Simulation summary

formula	system	method	remark	result
amorphous HfO2 with 6.7 OH/nm²	MoO2Cl2 adsorbed on a full inhibitor layer of 3-hexyne (bound by hexyne + H* → C6H11*; 2.5 per nm²), in-plane cell area 1.19 nm², pressure of the gas 10 Pa	transition-state theory on rev-vdW-DF2//r²SCAN+rVV10	not checked against measurements; one patch of a glass that a learned potential made; with estimated vibrations	log10 θeq of the intact molecule at 400 °C, neglecting reactions -11.0
[Ag(H2O)5]⁺(aq) + NH3(aq) ⇌ [Ag(NH3)(H2O)3]⁺(aq) + 2 H2O	-	DLPNO-CCSD(T)/CBS//B3LYP-D4 plus ωB97M-V/SMD solvation with no outer waters	the same calculation in ωB97M-V/SMD missed its lab check; the method's mean absolute error on like measurements is 9.5 log units; a structure keeps a stray imaginary mode	log10 of the association constant at 25 °C 8.0